Calculated properties

[DFT-r2SCAN] ScMn2B6 in Immm, spins alternating (110) planes: magnetic moment = 0.00 μB per atom
[DFT-PBEsol] BaReF6 in R-3: magnetic moment = 0.38 μB per atom